- single platinum atom on the (100) face of tungsten: transition-state theory on PBEsol with r2SCAN+rVV10's prefactor (remark: the same calculation in r2SCAN+rVV10 missed its lab check on barriers) rate constant k_hop(25 °C) per path, second easiest direction 1.6e-06 s⁻¹, rate constant k_hop(100 °C) per path, second easiest direction 0.0067 s⁻¹, rate constant k_hop(250 °C) per path, second easiest direction 88 s⁻¹, rate constant k_hop(400 °C) per path, second easiest direction 17000 s⁻¹
- single silicon atom on the (110) face of silver: transition-state theory on r2SCAN+rVV10 (remark: this method missed its lab check on barriers) rate constant k_hop(25 °C) per path, second easiest direction 3.6e-10 s⁻¹, rate constant k_hop(100 °C) per path, second easiest direction 9.2e-06 s⁻¹, rate constant k_hop(250 °C) per path, second easiest direction 0.97 s⁻¹, rate constant k_hop(400 °C) per path, second easiest direction 590 s⁻¹
- individual Al atom on an uncovered InAs(110) substrate: transition-state theory on PBEsol with r2SCAN+rVV10's prefactor (remark: the same calculation in r2SCAN+rVV10 missed its lab check on barriers; the adatom is metastable, as it's lower once it enters or rearranges the surface) rate constant k_hop(25 °C) per path, second easiest direction 0.0066 s⁻¹, rate constant k_hop(100 °C) per path, second easiest direction 6.6 s⁻¹, rate constant k_hop(250 °C) per path, second easiest direction 18000 s⁻¹, rate constant k_hop(400 °C) per path, second easiest direction 1.4e+06 s⁻¹
- individual Bi atom on an uncovered InP(110) substrate: transition-state theory on HSE06//r2SCAN+rVV10 with r2SCAN+rVV10's prefactor (remark: the same calculation in r2SCAN+rVV10 missed its lab check on barriers) rate constant k_hop(25 °C) per path, second easiest direction 3.2e-05 s⁻¹, rate constant k_hop(100 °C) per path, second easiest direction 0.080 s⁻¹, rate constant k_hop(250 °C) per path, second easiest direction 580 s⁻¹, rate constant k_hop(400 °C) per path, second easiest direction 81000 s⁻¹
- individual Nb atom on an uncovered GaN(10-10) substrate: transition-state theory on PBEsol with r2SCAN+rVV10's prefactor (remark: the same calculation in r2SCAN+rVV10 missed its lab check on barriers; the adatom is metastable, as it's lower once it enters or rearranges the surface; assumes that the spin changes freely along the path) rate constant k_hop(25 °C) per path, second easiest direction 5.4e-53 s⁻¹, rate constant k_hop(100 °C) per path, second easiest direction 9.6e-40 s⁻¹, rate constant k_hop(250 °C) per path, second easiest direction 1.2e-24 s⁻¹, rate constant k_hop(400 °C) per path, second easiest direction 2.9e-16 s⁻¹
- individual Ga atom on an uncovered GaAs(110) substrate: transition-state theory on PBEsol with r2SCAN+rVV10's prefactor (remark: the same calculation in r2SCAN+rVV10 missed its lab check on barriers) rate constant k_hop(25 °C) per path, second easiest direction 1900 s⁻¹, rate constant k_hop(100 °C) per path, second easiest direction 120000 s⁻¹, rate constant k_hop(250 °C) per path, second easiest direction 1.4e+07 s⁻¹, rate constant k_hop(400 °C) per path, second easiest direction 1.9e+08 s⁻¹